Simulation summary

| Crystal | Space group | Case | Method | Remark | Result |
|---|---|---|---|---|---|
| a-InGaZnO (In:Ga:Zn = 2:2:1) | - | Ga atom (bonded to 5 O; 3.92 Å from the defect) at interstitial H (charge -1; as H on metal; nearest metals In at 1.9 Å, In at 2.0 Å, In at 2.8 Å, In at 3.1 Å and In at 3.4 Å) | r2SCAN meta-GGA | such values missed their lab check; a learned potential made the glass; usually not the lowest form at this charge | quadrupole coupling C_Q of ⁷¹Ga 14.4 MHz; field-gradient asymmetry η 0.49 |
| a-InGaZnO (In:Ga:Zn = 5:1:3) | - | O atom (bonded to 1 In and 2 Ga; 2.95 Å from the defect) at an O vacancy holding one H (charge -1; as H on metal; the missing O was bonded to 2 In, 1 Ga and 1 Zn; nearest metals Ga at 2.0 Å, In at 2.2 Å, In at 2.2 Å, Zn at 2.3 Å and In at 3.4 Å) | r2SCAN meta-GGA | such values missed their lab check; a learned potential made the glass; it may ionize in a larger cell; metals trap two of the electrons, and in HSE06 such forms are almost never as stable as charge +1 | quadrupole coupling C_Q of ¹⁷O 5.55 MHz; field-gradient asymmetry η 0.61 |
| pristine Cu(111) | - | reaction phenol → OPh* + H* (by O-H scission), slab cell with a surface area of 0.88 nm² | rev-vdW-DF2//r2SCAN+rVV10 | not checked against measurements | reaction energy (from the separated reactants to the adsorbed products) -0.47 eV |
| Al | Fm-3m | open step along [11-2] on the (111) surface, unreconstructed, one layer high, from the vicinal (354) surface with terraces 11.4 Å wide, mean over the Al atoms with 9 neighbours within 3.41 Å | DFT (PBEsol) | - | outward displacement from the bulk site (normal to the vicinal surface) 0.03 Å; mean change in its bond lengths from the bulk -0.3 % |
| a-InGaZnO (In:Ga:Zn = 3:1:1) | - | O atom (bonded to 1 In, 1 Ga and 2 Zn; 3.59 Å from the defect) at an O vacancy (charge +2; the missing O was bonded to 2 In and 1 Zn; nearest metals In at 2.6 Å, In at 2.6 Å, Zn at 2.9 Å, Ga at 3.1 Å and In at 3.5 Å) | HSE06 on r2SCAN geometries | such values missed their lab check; a learned potential made the glass; includes a lasting rearrangement of the glass; the sign means little, as η is near 1 | quadrupole coupling C_Q of ¹⁷O 1.91 MHz |
| cyclo[CH2CH2CH2CH2CHCH] in the adsorbed state on the silicon-terminated (10-11) facet of the hexagonal polymorph of MoSi2 | - | - | r2SCAN+rVV10//rev-vdW-DF2 | the same calculation in rev-vdW-DF2 missed its lab check on binding energies | harmonic free energy of adsorption at 10 Pa (200 °C) -0.24 eV; harmonic free energy of adsorption at 10 Pa (300 °C) 0.04 eV; harmonic free energy of adsorption at 10 Pa (400 °C) 0.31 eV |
| the 180° domain wall on (10-10) in wurtzite Al0.574Mg0.213Ti0.213N | - | the zigzag inversion boundary IDB*, one random arrangement of 216 sites | r2SCAN+rVV10 | not checked against measurements | wall energy 192 mJ/m²; mean barrier for the wall to move one step, held flat 298 mJ/m² |
| CH3CC adsorbed on Rh(111) | - | - | rev-vdW-DF2 | - | shortest bond from adsorbate C to surface Rh 1.94 Å; longest C-C bond length within the adsorbate 1.50 Å; C-H bond length within the adsorbate 1.10 Å |
| Br adsorbed on clean RuAl(110), coverage 1.0 nm⁻² | - | A = 1.00 nm² per surface cell | r2SCAN+rVV10 | r2SCAN+rVV10's magnetism here may be an artefact; this method missed its lab check on level shifts | work function 4.89 eV; change in work function from the unmodified surface 0.06 eV |
| amorphous In-Zn mixed oxide with a molar In-to-Zn ratio of 1:1 | - | In atom (bonded to 5 O; to 4 O without the defect; 2.88 Å from the defect) at interstitial H (charge -1; as a hydroxyl; nearest metals In at 2.6 Å, Zn at 2.6 Å, In at 2.6 Å, Zn at 2.7 Å and In at 2.9 Å) | r2SCAN meta-GGA | not checked against measurements; a learned potential made the glass; it may ionize in a larger cell; metals trap two of the electrons, and in HSE06 such forms are almost never as stable as charge +1; without the cell's charged background, about 0.2 eV higher per unit of positive charge; with the core hole its sign may differ | initial-state In 1s binding-energy shift (relative to its element's mean in the defect-free film) 0.33 eV; initial-state In 1s binding-energy shift (relative to the same atom without the defect) 0.00 eV |
| slab model of the orthorhombic Pca21 Hf0.5Zr0.5O2 (001) surface (free-standing, 6 cation layers) | - | polar along c, alternating Hf/Zr cation planes, 26 Å² surface cell with 2 HF added per face, faces named after the polarization direction as cut | r2SCAN+rVV10 | not checked against measurements; the film left that phase as it relaxed, and what it became depends on the search; sensitive to the arrangement of H; the k-mesh can miss a band edge | ionisation energy (polarization's positive face) 6.57 eV; ionisation energy (polarization's negative face) 6.57 eV; electron affinity (polarization's positive face) 2.06 eV; electron affinity (polarization's negative face) 2.06 eV; computed band gap (counting any surface states) 4.5 eV |
| Pca2₁ Hf0.5Zr0.5O2 with 6.25% B on cation sites, compensated by vacancies on 1.56% of O sites | - | fully relaxed, one Hf15Zr15B2O63 special quasirandom structure (SQS), single-domain, x_1 along the long axis and x_3 along P, with P referenced to fluorite | r2SCAN meta-GGA | not checked against measurements | elastic constant C44 75 GPa; elastic constant C55 48 GPa; elastic constant C66 94 GPa |
| 6-atom Cu cluster on the β-Si3N4(10-10) surface terminated by 4.5 NH2 and 4.5 NH per nm² | - | most stable configuration found, no reaction with the surface | rev-vdW-DF2 | the same calculation in r2SCAN+rVV10 missed its lab check; may include a change of the surface itself | binding energy per atom against isolated adatoms (positive if bound) 1.32 eV; energy to detach one atom as an isolated adatom 1.88 eV |
| Si vacancy near the interface of nitrided SiO2 on 4H-SiC(11-20) | - | d = 2.2 Å into 4H-SiC from interface 1 | HISS | one site in one model; a nearby site is lower; a lower state of another sort isn't counted; the same calculation in HSE06 missed its lab check | transition level above valence band of 4H-SiC (-2/-3) 3.35 eV |
| elementary step MoO2N* → MoON* + O* on β-Mo2N(001) (Mo/N termination) | - | - | r2SCAN+rVV10//rev-vdW-DF2 | the same calculation in rev-vdW-DF2 missed its lab check | activation barrier from the adsorbed reactant 1.19 eV |
| the reaction IrCp(CO)2* → IrCp(CO)* + CO* on Si-terminated IrSi(011) (axes b < a < c) | - | - | r2SCAN+rVV10//rev-vdW-DF2 | the same calculation in rev-vdW-DF2 missed its lab check | activation barrier from the adsorbed reactant 0.27 eV; energy of the transition state relative to the gas-phase reactant -2.48 eV |